Calculated properties

Formula  Space group  Theory  Result
MoO(PO4)  Cc  r2SCAN+U and HSE06  elastic constant C46 -1.7 GPa
ZnBeGe2N4  I-4  DFT (r2SCAN)  elastic constant C11 295 GPa; elastic constant C12 138 GPa; elastic constant C13 149 GPa; elastic constant C33 314 GPa; elastic constant C44 172 GPa; elastic constant C66 164 GPa
La3Si2O7Cl3  P21  DFT (r2SCAN)  elastic constant C46 -3.1 GPa
Na2SbF5  P212121  DFT (r2SCAN)  elastic constant C11 43.2 GPa; elastic constant C12 18.0 GPa; elastic constant C13 8.4 GPa; elastic constant C22 39.4 GPa; elastic constant C23 12.2 GPa; elastic constant C33 30.7 GPa
Be2Ge2As3P  C2  DFT (r2SCAN)  elastic constant C44 74.9 GPa; elastic constant C55 56.6 GPa; elastic constant C66 73.9 GPa; elastic constant C15 -13.0 GPa; elastic constant C25 -0.4 GPa; elastic constant C35 13.7 GPa
Ba2YGaTe5  Cmc21  r2SCAN+rVV10 and r2SCAN  elastic constant C11 72.2 GPa; elastic constant C12 18.4 GPa; elastic constant C13 26.8 GPa; elastic constant C22 43.1 GPa; elastic constant C23 24.3 GPa; elastic constant C33 45.6 GPa
Sr2AlSbTe5  Cmc21  r2SCAN+rVV10 and r2SCAN  elastic constant C44 14.9 GPa; elastic constant C55 31.9 GPa; elastic constant C66 19.2 GPa
CsVO(PO4)  P212121  r2SCAN+U and HSE06  elastic constant C11 39.5 GPa; elastic constant C12 17.8 GPa; elastic constant C13 12.1 GPa; elastic constant C22 44.7 GPa; elastic constant C23 32.1 GPa; elastic constant C33 54.7 GPa